Computed values

TiS (space group P-6m2), +1.5% shear strain between [1-100] and [0001] | PBEsol | density of states within about 0.2 eV of the Fermi level 0.190 states/eV per atom | mean Fermi velocity 2.218 10⁵ m/s | energy relative to the unstrained cell 1.608 meV/atom | shear stress 2.402 GPa
rhombohedral GaAu<sub>2</sub>Sr (space group R-3m) | vdW-DF2 (remark: doubtful: it relaxed to a cell whose proportions differ from the given one's by over 8%) | density of states within about 0.2 eV of the Fermi level 0.467 states/eV per atom | mean Fermi velocity 6.224 10⁵ m/s | shear modulus (Hill average) 14.02 GPa | Young's modulus (Hill average) 37.73 GPa | Poisson's ratio (Hill average) 0.345 | longitudinal speed of sound in a polycrystal 2.662 km/s
cubic TaTi<sub>3</sub>N (space group Pm-3m) | r²SCAN+SOC | density of states within about 0.2 eV of the Fermi level 0.521 states/eV per atom
HfAuCu4 (space group F-43m), +1% biaxial strain in the (001) plane | r2SCAN | density of states within about 0.2 eV of the Fermi level 0.494 states/eV per atom | energy relative to the unstrained cell 2.340 meV/atom | mean in-plane stress, positive in tension 2.674 GPa
antiperovskite Mn4N (space group Pm-3m), at 3 GPa | PBEsol | density of states within about 0.2 eV of the Fermi level 0.940 states/eV per atom | spin polarisation near the Fermi level 60.45 % | largest spin moment on one atom 3.010 μB; vs experiment: Mn4N (Pm-3m) at ambient pressure: ordered moment = 3.7 μB (for Mn, 300 K, corner Mn site, neutron diffraction)
Y2N (space group P-3m1) | r²SCAN+rVV10 | density of states within about 0.2 eV of the Fermi level 1.040 states/eV per atom | mean Fermi velocity 2.532 10⁵ m/s
tetragonal Zn<sub>2</sub>AgAu<sub>3</sub> (space group P4/mmm) | PBEsol+SOC | density of states within about 0.2 eV of the Fermi level 0.274 states/eV per atom
Y3Rh2In (space group P4/mmm) | MN15-L | density of states within about 0.2 eV of the Fermi level 0.516 states/eV per atom
BePbGe2P4 (space group I-4), on the lattice of BeCdGe2P4 | LDA | density of states within about 0.2 eV of the Fermi level 0.484 states/eV per atom
CaNiPb (space group P4/nmm) | OFR2 | density of states within about 0.2 eV of the Fermi level 0.770 states/eV per atom
VGaFe2 (space group P4/mmm) | LAK (remark: doubtful: a missing or small moment may come from starting with too little spin, or none) | density of states within about 0.2 eV of the Fermi level 0.094 states/eV per atom
tetragonal NiBaPF (space group P4/nmm), (001) biaxial strain, ε = +0.8% | HSE06 | density of states within about 0.2 eV of the Fermi level 0.284 states/eV per atom
tetragonal SnZr<sub>2</sub>Mg (space group P4/mmm) | optB86b-vdW | density of states within about 0.2 eV of the Fermi level 0.810 states/eV per atom | mean Fermi velocity 4.132 10⁵ m/s
trigonal AuGeP (space group P3m1) | PBEsol | density of states within about 0.2 eV of the Fermi level 0.397 states/eV per atom | mean Fermi velocity 9.830 10⁵ m/s | shear modulus (Hill average) 38.81 GPa | Young's modulus (Hill average) 104.3 GPa | elastic constant C11 150.0 GPa | elastic constant C12 71.64 GPa
InVO2 (space group R-3m), +4.5% shear strain between [0001] and [1-100] | optB88-vdW+U | density of states within about 0.2 eV of the Fermi level 0.097 states/eV per atom | spin polarisation near the Fermi level 1.98 % | largest spin moment on one atom 1.881 μB
CuAl2 (space group Cmmm) | PBEsol | density of states within about 0.2 eV of the Fermi level 0.354 states/eV per atom | Drude plasma energy (mean over directions) 9.795 eV | resistivity times mean free path, ρλ (mean over directions) 6.410 10⁻¹⁶ Ω m²